ordered Na<sub>2</sub>Mg<sub>0.5</sub>Zn<sub>0.5</sub>Cl<sub>2</sub>Br<sub>2</sub> (Immm) by PBEsol+D3(BJ) -> calculated energy gap 3.4 eV
Sr<sub>2</sub>HfTe<sub>4</sub> (Pbam) by HSE -> calculated energy gap 1.0 eV